DFT results

monoclinic ZnMn3O6 [P2_1/c, No. 14] by r²SCAN+U -> net magnetic moment 0.0 μB/atom
monoclinic Sr2CuWO6 (strontium copper tungstate) [C2/m, No. 12] by r²SCAN -> net magnetic moment 0.0 μB/atom
tetragonal CrCo2Pt9 [P4/mmm, No. 123] by r²SCAN -> net magnetic moment 0.0 μB/atom
Sr2CaGa2 [P4/mbm] by r²SCAN -> net magnetic moment 0.0 μB/atom
orthorhombic Sr4FeOsO8 [Cmmm, No. 65] by r²SCAN+U -> net magnetic moment 0.0 μB/atom
tetragonal Pd12Au3Bi [P4/mmm, No. 123] by r²SCAN -> net magnetic moment 0.1 μB/atom
trigonal TlNpCl6 [P-31c, No. 163] by r²SCAN+rVV10 -> net magnetic moment 0.2 μB/atom
tetragonal Ti2FeAl2 [I4_1/amd, No. 141] by r²SCAN -> net magnetic moment 0.0 μB/atom